Task: estimate the r2SCAN result for Ti2Ta3Nb3C4 (P3m1, #156) (uniaxial [0001] strain of -1%).
Answer: density of states within about 0.4 eV of the Fermi level 0.505 states/eV per atom, energy relative to the unstrained cell 1.718 meV/atom and uniaxial stress, positive in tension -4.158 GPa

Q: What does PBEsol give for TaNbN2 (P-3m1, #164) (P-3m1 ordering, 12% unlike pairs)?
A: The density of states within about 0.4 eV of the Fermi level is 0.187 states/eV per atom and the energy relative to the P-3m1 order with 25% unlike pairs is 1.424 meV/atom.

Q: What does r2SCAN give for Pt4Au3Ag2Sn3 (P-3m1, #164) (P = 9 GPa)?
A: The density of states within about 0.4 eV of the Fermi level is 0.354 states/eV per atom.

Task: estimate the PBE result for W3MoGe3Si5 (P4mm) (-1.2% biaxial strain in the (001) plane).
Answer: density of states within about 0.4 eV of the Fermi level 0.176 states/eV per atom

Q: What does PBEsol give for BaW6O18 (P6mm, #183)?
A: The density of states within about 0.4 eV of the Fermi level is 0.163 states/eV per atom.

Q: What does PBEsol give for Nb3CN2 (C2/m, #12)?
A: The density of states within about 0.4 eV of the Fermi level is 0.374 states/eV per atom.

Q: What does PBE give for HfTi2Nb3N6 (C2/m, #12)?
A: The density of states within about 0.4 eV of the Fermi level is 0.417 states/eV per atom.

Task: estimate the r2SCAN result for La3Co2 (R-3, #148).
Answer: density of states within about 0.4 eV of the Fermi level 1.010 states/eV per atom